monoclinic Ru$_2$TiCrO$_8$ [P2/m] by PBEsol (remark: doubtful) => mean bond length between the Cr site and its 6 nearest neighbours 1.881 Å
Ta2W3CrC6 [Cm] by PBEsol => mean bond length between the Cr site and its 6 nearest neighbours 2.157 Å